Computed values

| formula | system | theory | remark | segregation energy to the 4th atomic layer from the 9th, between the dimer rows (negative = energetically favored) [eV] | E_seg(9→4), site below a dimer row, negative = favourable [eV] |
|---|---|---|---|---|---|
| clean Si(001)-2×1, calculated in a cell of four dimers | neutral S atom on Si's site, 1.18 nm² cell | HSE06-D3(BJ)//r²SCAN+rVV10 | r2SCAN+rVV10 missed its lab check; includes a rearrangement of the surface; its electronic state is in doubt | -0.38 | -1.63 |